Q: What does r2SCAN+rVV10 give for the band of the O-H stretch of hydrogen-bonded OH bonded to Ga and In (one mode per cell) at the reacting site before the step O-H* + O-MoO2Cl* → (O)2MoO2* + HCl (earlier: MoO2Cl2 binds at O-H and loses Cl as HCl) on a-InGaZnO₄ with 6.9 surface OH sites per nm² (simulation cell of 1.2 nm²) (remark: such values missed their lab check in r2SCAN+rVV10; one small patch, and a learned potential made the glass; rough for a hydrogen-bonded group)?
A: The anharmonic wavenumber estimated from a Morse potential is 3115 cm-1.

Q: What does r2SCAN+rVV10 give for the band of the N-H stretch of weakly hydrogen-bonded NH bonded to Al and Hf (one mode per cell) at the reacting site before the step N-H* + N-Hf(NH2)3* → (N)2Hf(NH2)2* + NH3 (earlier: HfCl4 binds at N-H and loses Cl as HCl, then NH3 replaces the grafted group's Cl with NH2, releasing HCl (three times)) on (101̄0) face of AlN whose topmost Al atoms each carry one NH₂ and whose topmost N atoms each carry one H (simulation cell of 0.9 nm²) (remark: rough for a hydrogen-bonded group)?
A: The anharmonic wavenumber estimated from a Morse potential is 3260 cm-1.

Q: What does r2SCAN+rVV10 give for the band of the O-H stretch of weakly hydrogen-bonded OH bonded to two Al (the 2nd highest in wavenumber of 3 such; 2 modes per cell) at the reacting site after the step Ru(dmbd)(CO)3 → Ru(dmbd)(CO)2* + CO (dmbd = 2,3-dimethylbutadiene) on surface-hydroxylated α-Al₂O₃(0001) with bridge-bonded OH at an areal density of 15.3 nm⁻² (simulation cell of 1.4 nm²) (remark: such values missed their lab check in r2SCAN+rVV10; the product may have lower forms; rough for a hydrogen-bonded group)?
A: The anharmonic wavenumber estimated from a Morse potential is 3610 cm-1.